Simulation summary

Task: estimate the PBEsol on HSE06 bands + SOC result for valence-band holes in α-Al2O3.
Answer: total density-of-states effective mass at 300 K 4.5 m0, effective density of states (300 K) 24 ×10¹⁹ per cm³, modelled thermopower at 300 K for a carrier density of 1 × 10¹⁸ cm⁻³ 670 μV/K, highest model-predicted power factor (PF) at 300 K 17 μW/(cm K²), optical dielectric constant 3.00 and εs 9.5

Q: What does PBEsol on HSE06 bands + SOC give for valence-band holes in HfSe3 (space group P21/m, No. 11)?
A: The total density-of-states effective mass at 300 K is 0.90 m0, the effective density of states (300 K) is 2.2 ×10¹⁹ per cm³, the modelled thermopower at 300 K for a carrier density of 1 × 10¹⁸ cm⁻³ is 440 μV/K, the highest model-predicted power factor (PF) at 300 K is 7.4 μW/(cm K²), the optical dielectric constant is 9.40 and the εs is 13.2.

Q: What does PBEsol on HSE06 bands give for n-type carriers in t-ZrO2?
A: The total density-of-states effective mass at 300 K is 0.94 m0, the effective density of states (300 K) is 2.3 ×10¹⁹ per cm³, the modelled thermopower at 300 K for a carrier density of 1 × 10¹⁸ cm⁻³ is -440 μV/K, the highest model-predicted power factor (PF) at 300 K is 3.6 μW/(cm K²), the optical dielectric constant is 4.80 and the εs is 68.5.

Q: What does PBEsol on HSE06 bands + SOC give for electrons in 2H-WSe2 (space group P63/mmc)?
A: The total density-of-states effective mass at 300 K is 1.6 m0, the effective density of states (300 K) is 5.3 ×10¹⁹ per cm³, the modelled thermopower at 300 K for a carrier density of 1 × 10¹⁸ cm⁻³ is -490 μV/K, the highest model-predicted power factor (PF) at 300 K is 35 μW/(cm K²), the optical dielectric constant is 11.0 and the εs is 11.2.